Calculated properties

Calculations on the point defect Sn_{Ta} in monoclinic gadolinium orthotantalate (GdTaO₄) (P2/c) (substituted fraction x = 1/4) with r2SCAN meta-GGA yield a substitutional energy of 7.29 eV.
With r2SCAN meta-GGA, we obtain for the point defect Ta_{Ti} in hexagonal Ti₃Ni₂Au₃ (P6̄2m) (substituted fraction x = 1/9) a substitutional energy of 0.91 eV.